Simulation summary

According to transition-state theory on r2SCAN+rVV10, tricarbonyl(trimethylenemethane)ruthenium adsorbed on a full inhibitor layer of CF3COOH (bound by CF3COOH + OH* → C2O2F3* + H2O; 3.4 per nm²) on amorphous SiO2 with 4.1 OH per 100 Å² of surface (supercell area of 1.45 nm²) (remark: not checked against measurements; one patch of a glass that a learned potential made; the slab has a lower form; with estimated vibrations) has an Arrhenius activation energy for molecular desorption (250 °C) of 0.53 eV, a base-10 logarithm of the Arrhenius A factor for non-dissociative desorption in s⁻¹ at 250 °C of 17.6, a log10 of the first-order rate constant for molecular desorption in s⁻¹ at 150 °C of 11.3 and a log10 of the first-order rate constant for molecular desorption in s⁻¹ at 250 °C of 12.5.
At the transition-state theory on r2SCAN+rVV10 level, tricarbonyl(cycloheptatriene)molybdenum adsorbed on β-Si3N4(0001) surface with OH and NH densities of 6.0 and 6.0 nm⁻², respectively (supercell area of 1.50 nm²) (remark: not checked against measurements; the slab has a lower form) shows an Arrhenius activation energy for molecular desorption (250 °C) of 0.71 eV, a base-10 logarithm of the Arrhenius A factor for non-dissociative desorption in s⁻¹ at 250 °C of 18.1, a log10 of the first-order rate constant for molecular desorption in s⁻¹ at 150 °C of 9.6, a log10 of the first-order rate constant for molecular desorption in s⁻¹ at 250 °C of 11.2, a log10 of the first-order rate constant for molecular desorption in s⁻¹ at 350 °C of 12.3 and a log10 of the first-order rate constant for molecular desorption in s⁻¹ at 450 °C of 13.1.